DFT results

LAK with a full core hole on r2SCAN geometries run on Ga2O3 (amorphous), O atom (neighbours Ga at 1.81 Å (which has 4 O), Ga at 1.84 Å (5 O), Ga at 1.90 Å (5 O)), non-defective cell, melt-quench realization 1, spectrum broadened by 1 eV, photon energies calibrated using the experimental ZnO peak (remark: such values missed their lab check; a learned potential made the glass) finished: onset energy of the oxygen K-edge NEXAFS spectrum at the 0.25 Mb level = 533.05 eV, center of gravity of the O K-edge absorption from 528 to 548 eV = 539.24 eV, oxygen K-edge absorption peak energy (1st of 2 peaks) = 534.8 eV, O K-edge XAS peak position (peak 2 of 2) = 542.2 eV
LAK + defect scattering theory run on Al (aluminum) (Fm-3m), substitutional bromine finished: dρ_0/dc (c → 0) = 5.29 μΩ cm per at.%
LAK on r2SCAN geometries run on amorphous InGaZnO_x (In/Ga/Zn molar ratio 3/2/1), In atom (neighbours O at 2.05, 2.06, 2.07 and 2.08 Å; nearest metal Ga at 3.31 Å; 4.29 Å from the defect) at an O vacancy (charge +1; the missing O was bonded to 3 In; nearest metals In at 2.1 Å, In at 2.4 Å, In at 3.2 Å, In at 3.3 Å and Ga at 3.5 Å) (remark: a learned potential made the glass; it may ionize in a larger cell; this form is never the stable one in HSE06) finished: s contribution to the local spin moment in the PAW sphere = 0.010 electrons, l = 1 projected spin population in the atom's PAW augmentation sphere = 0.002 electrons, d-orbital spin population in the atom's PAW sphere = 0.000 electrons
r²SCAN run on a-In2O3 with interstitial H, E_F − E_CBM = 0, Δμ = 0 with respect to ½H2 (remark: a learned potential made the glass; not checked against measurements; some of its traps are shallow in r2SCAN, and may ionise in a larger cell) finished: standard deviation of the site-dependent formation energy for the charge state q = -1 = 0.48 eV
r2SCAN on r2SCAN+rVV10 geometries run on gaseous tetraethoxysilane (Si(OEt)4), C atom (bonded to 2 H, O and C; one of 4 alike), isolated molecule finished: C Bader charge (ground state) = 0.56 e, final-state Bader charge of C, including the core-hole charge = -0.56 e
rev-vdW-DF2//r2SCAN+rVV10 run on bare Cu(110), removal of one surface atom as Cu(g), 0.72 nm² cell (remark: not checked against measurements; an upper bound) finished: removal energy at the easiest site found, with any ligands taken from the surface = 3.91 eV
RPBE//rev-vdW-DF2 run on Rh(acac)(CO)2 adsorbed on Rh(111) precovered with 10.2 O per nm², 1.57 nm² cell, acac: acetylacetonate (remark: the same calculation in rev-vdW-DF2 missed its lab check on clean surfaces) finished: adsorption energy E_ads (negative = bound) = 0.57 eV
PBE0-D3(BJ)//ωB97X-D3(BJ) run on reaction SiCl(CH3)3(g) + Si2H6(g) → CH3SiCl(CH3)SiH3(g) + SiH3CH3(g) (remark: not checked against measurements) finished: ΔH‡ (298 K, singlet path, vs. separated reactants) = 311.4 kJ mol⁻¹